First-principles data

With PBE0+SOC, we obtain for CsCuSe [Cmcm] (+1.2% uniaxial strain along [100]) a calculated minimum vertical band gap of 3.405 eV, an energy relative to the unstrained structure of 0.269 meV atom⁻¹ and a uniaxial stress (tension positive) of 0.192 GPa.
Calculations on Mn₃Sn₂Al [Cmmm] with HSE06 hybrid DFT (remark: not the ground state) yield a mean density of states in a window of roughly ±0.2 eV centred on E_F of 0.450 states/eV per atom, a degree of spin polarisation around E_F of -28.30 % and a highest spin moment of any atom of 4.483 μ_B.
Calculations on MgY₂Te₄ [R3̄m] with PET-MAD-S 1.6+D3(BJ) (machine-learned potential) yield a minimum optical phonon frequency ω_min at the Γ point (imaginary modes negative) of 32.57 1/cm.
With LC-ωPBE, we obtain for Li₂SnSSe₂ [Imm2] a minimum optical phonon frequency ω_min at the Γ point (imaginary modes negative) of 52.68 1/cm.
Calculations on ferroelectric LiTaO₃ [R3c] (+3% uniaxial strain along [0001], other dimensions held) with DD-PBE0 yield a calculated bandgap energy of 5.74 eV. Experimentally, unstrained LiTaO3 (R3c) has a band gap of 4.8 eV.
With TASK, we obtain for SiBr3 [R-3] (at 4 GPa) a calculated minimum vertical band gap of 5.423 eV.
Calculations on SrCaAu₂Ga₂ [P3̄m1] with HSE06 hybrid DFT yield a minimum optical phonon frequency ω_min at the Γ point (imaginary modes negative) of 58.22 1/cm.
With DFT (PBEsol), we obtain for Ba₂Ca₂P₂O [I4/mmm] a minimum optical phonon frequency ω_min at the Γ point (imaginary modes negative) of 71.17 1/cm.
Calculations on FeCo₄Ge₃ [P4/mmm] with WC yield a net spin moment of 0.82 Bohr magnetons per atom.
Calculations on Pt₂SeS [Fmmm] (-1.5% uniaxial strain along [100]) with HSE06 hybrid DFT (remark: without LO-TO splitting) yield an ω_max(Γ) of 408 1/cm.
With DFT (PBEsol), we obtain for Ca₃GeF₂ [Cmcm] (on the lattice of Ca3SnF2) (remark: doubtful) an ε(0) of 35.5.
With r2SCAN meta-GGA, we obtain for ScRuGe [P6̄2m] a V/N of 16.1 Å3/atom.
Calculations on MgCdZn₅O₇ [R3m] with DFT-LDA yield a ΔE_f of -1.92 eV/atom.
Calculations on Hf2WB2 [P4/mbm] with BEEF-vdW yield a V/N of 13.5 Å3/atom.
With r2SCAN meta-GGA, we obtain for Ca3Sc2O7 [I4/mmm] a mean density of states in a window of roughly ±0.4 eV centred on E_F of 0.837 states/eV per atom.
With GW (G₀W₀@PBE), we obtain for ScAlN2 [P-4m2] a calculated minimum vertical band gap of 4.183 eV.
Calculations on TiAgNiAl [F4̄3m] with MACE-MPA-0 (machine-learned potential) yield a K_0 of 135 GPa.
With DFT (PBEsol), we obtain for Ba₅MgS₆ [C2/m] a V/N of 29.3 Å3/atom.
With r²SCAN+SOC, we obtain for AgHg₂InS₄ [I4̄2m] (+3% uniaxial strain along [001], other dimensions held) an energy relative to the unstrained structure of 4.830 meV atom⁻¹ and a uniaxial stress (tension positive) of 2.026 GPa.
With DFT (PBEsol), we obtain for ScAl₃N₄ [Amm2] (-1.6% uniaxial strain along [010]) an energy relative to the unstrained structure of 2.030 meV atom⁻¹ and a uniaxial stress (tension positive) of -3.560 GPa.
With DFT (PBEsol), we obtain for TiSi₃C₄ [P4̄m2] (at 4 GPa) a minimum optical phonon frequency ω_min at the Γ point (imaginary modes negative) of 173.0 1/cm, an orientation-averaged phonon thermal conductivity at 300 K of 118.6 W/m-K, a κ_lat ⊥ c at 300 K of 151.4 W/m-K, a c-axis lattice thermal conductivity at 300 K of 53.09 W/m-K and a lattice thermal conductivity (κ_xx + κ_yy + κ_zz)/3 at 300 K with one isotope per element of 132.6 W/m-K.
With PBE0, we obtain for RbAsH₂ [Cm] (on the lattice of CsAsH2) a calculated minimum vertical band gap of 2.836 eV.
With HSE06 hybrid DFT, we obtain for TiCu₂ [P6/mmm] a Debye temperature from elastic wave velocities of 404.9 K.
With WC, we obtain for MnAlSi [I4mm] a ΔE_f of -0.45 eV/atom.